DFT results

[ωB97X-D3(BJ)] transition state of the gas-phase protolysis MoOCl4 + CH3CH(CH3)OH → MoO(CH3CH(CH3)O)Cl3 + HCl, on the singlet potential energy surface: length of the Mo-Cl bond being cleaved = 2.80 Å, order of the breaking molybdenum-chlorine bond from Mayer analysis = 0.49, length of the H-O bond being cleaved = 1.25 Å, order of the breaking hydrogen-oxygen bond from Mayer analysis = 0.36, interatomic distance R(Mo-O) of the incipient bond = 1.99 Å, Mayer's bond order for the nascent molybdenum-oxygen bond = 0.66
[ωB97X-D3(BJ)] gaseous MoCl(OEt)⁻, sextet, anion of: chloro(ethoxo)molybdenum: Mo–Cl interatomic distance = 2.463 Å, Mo–O interatomic distance = 2.059 Å, angle between the Mo–Cl and Mo–O bonds = 173 °
[ωB97X-D3(BJ)] entrance-channel complex of the gas-phase MoOCl₄ + HCOOH → MoO(HCOO)Cl₃ + HCl protolysis, spin-zero state: scissile Mo–Cl bond distance = 2.37 Å, MBO(Mo–Cl) for the bond broken during the reaction = 0.90, scissile H–O bond distance = 0.99 Å, MBO(H–O) for the bond broken during the reaction = 0.89, separation of the molybdenum and oxygen atoms between which the reaction forms a bond = 2.40 Å, MBO of the Mo–O bond that forms in the reaction = 0.23
[ωB97X-D3(BJ)] pre-reaction complex of the gas-phase ligand exchange MoCl₅ + Zn(C₂H₅)₂ → Mo(C₂H₅)Cl₄ + Zn(C₂H₅)Cl, in the doublet electronic state: scissile Mo–Cl bond distance = 2.24 Å, MBO(Mo–Cl) for the bond broken during the reaction = 1.10, scissile Zn–C bond distance = 1.97 Å, MBO(Zn–C) for the bond broken during the reaction = 0.96, separation of the molybdenum and carbon atoms between which the reaction forms a bond = 4.13 Å, MBO of the Mo–C bond that forms in the reaction = 0.00
[ωB97X-D3(BJ)] transition structure for formation of MoO₂ClI and SiH₂ClI via gas-phase ligand exchange of MoO₂Cl₂ with SiH₂I₂, on the singlet potential energy surface: length of the Mo-Cl bond being cleaved = 2.57 Å, order of the breaking molybdenum-chlorine bond from Mayer analysis = 0.52, length of the Si-I bond being cleaved = 2.71 Å, order of the breaking silicon-iodine bond from Mayer analysis = 0.63, interatomic distance R(Mo-I) of the incipient bond = 2.72 Å, Mayer's bond order for the nascent molybdenum-iodine bond = 0.78
[ωB97X-D3(BJ)] gaseous MoCl(CO)2, name: dicarbonylchloromolybdenum (remark: a ground state's spin is unsure): Mo–Cl interatomic distance = 2.311 Å, r(Mo-C) (center to ligand) = 1.997 Å, θ(C–Mo–C) = 83 °, θ_min(C–Mo–Cl) = 137 °, largest C–Mo–Cl bond angle = 140 °
[ωB97X-D3(BJ)] the product complex of the gas-phase silylation MoCl4 + Si2H6 → Mo(SiH3)Cl3 + SiH3Cl, triplet: scissile Mo–Cl bond distance = 2.67 Å, MBO(Mo–Cl) for the bond broken during the reaction = 0.37, Si···Si separation for the bond broken by the reaction = 3.92 Å, Si–Si Mayer bond order (breaking bond) = 0.00, separation of the molybdenum and silicon atoms between which the reaction forms a bond = 2.49 Å, MBO of the Mo–Si bond that forms in the reaction = 1.01